{"formula": "Nb5S2Se2", "sg": "C2/m", "case": "pair: S Se", "xc": "a learned potential, in random cells that it relaxed and DFT didn't", "ordering energy from a machine-learning potential, with cells relaxed by the potential rather than by DFT [meV/atom]": 9}